compound, symmetry, functional, remark, net spin moment [μ_B/atom]
V2RbBr7, I41/amd, r2SCAN+U+rVV10, -, 0.40
ZnPb2TeO6, C2/m, r²SCAN, -, 0.00
Zr2MoO6, P-1, r2SCAN+rVV10, -, 0.00
FeCr(BO3)2, R-3, GGA-PBE, -, 0.20
Cr2OF3, C2/c, r2SCAN+U, -, 0.50
Ni2Mg3H12, P-4m2, r²SCAN, -, 0.00
ReMn3O6, P21/c, r2SCAN+U, -, 0.00
Fe15Si8O32, C2/m, r2SCAN+U, the magnetic order is undecided, 0.98
cerium phosphate, I-42m, r2SCAN+U, the magnetic order is undecided, 0.17
LuVH4, P4/mmm, r²SCAN, -, 0.30
Au3RbSe2, P-3m1, GGA-PBEsol, -, 0.00
Cr2Cd3O6, C2/m, r2SCAN+U, the magnetic order is undecided, 0.55
orthorhombic calcium stannate, -, r²SCAN, -, 0.00
nickel pyrophosphate, P-31m, r2SCAN+rVV10, -, 0.00
CuCs4O3, Cmcm, r²SCAN, the magnetic order is undecided, 0.09
MnLi2S3, C2/m, r2SCAN+rVV10, -, 0.00
Pt4Fe5Zr, P4/m, r²SCAN, -, 1.56
Mo(OH)3·H2O, Pc, r2SCAN+U+rVV10, -, 0.00
Hg3Te2, P21, r²SCAN, -, 0.00
CH3NH3SnI3, R3m, r²SCAN, -, 0.00
ReZr2H6, I4/mmm, GGA-PBEsol, -, 0.00
lithium fluoride, Cmc21, HSE, -, 0.00
AlRb3O3, C2/m, r2SCAN+rVV10, -, 0.00
alpha-quartz BeF2, P3121, HSE, -, 0.00